Computed values

KNaPb2O3 (potassium sodium lead oxide) [P213, No. 198] / HSE06 with spin-orbit coupling / share of the conduction edge's spins on one axis in HSE06: 33 % / spin splitting at the conduction edge in HSE06: 168 meV / band gap with spin-orbit coupling in HSE06: 1.73 eV / share of the valence edge's spins on one axis in HSE06: 33 % / spin splitting at the valence edge in HSE06: 8 meV / Rashba coefficient of the conduction edge in HSE06: 1.26 eV Å
Th2SiC [R-3m, No. 166] / DFT-r2SCAN / volume: 23.2 Å³/atom
SrHfN2 (strontium hafnium nitride) [P63/mmc, No. 194] / r2SCAN+rVV10 / hole mass in the heaviest direction: 2.40 mₑ / holes' distance to the next band at their edge: 0.08 eV / electrons' least distance to the next band, among the states near their edge: 1.57 eV / holes' least distance to the next band, among the states near their edge: 0.00 eV / limited density-of-states mass of the electrons: 0.78 mₑ
intermetallic HfAuSn [P63mc, No. 186] / DFT-r2SCAN / lowest plasma frequency of any direction: 2.13 eV / highest plasma frequency of any direction: 4.78 eV / root-mean-square Fermi velocity: 5.45 10⁵ m/s / resistivity times mean free path: 26.8 10⁻¹⁶ Ω m² / resistivity times mean free path, along the best axis: 13.3 10⁻¹⁶ Ω m² / resistivity times mean free path, along the worst axis: 54.5 10⁻¹⁶ Ω m²